{"formula": "triclinic C14H18N2O3S", "sg": "P-1", "xc": "DFT-HSE06", "calculated energy band gap [eV]": 3.60}
{"formula": "hexagonal BaSr2Ag6", "sg": "P6/mmm", "xc": "DFT-r2SCAN", "barium 5p occupation number per atom": 6.0, "band center ε_5p − EF of occupied Ba states [eV]": -14.06, "silver 4d occupation number per atom": 9.9, "band center ε_4d − EF of occupied Ag states [eV]": -4.92}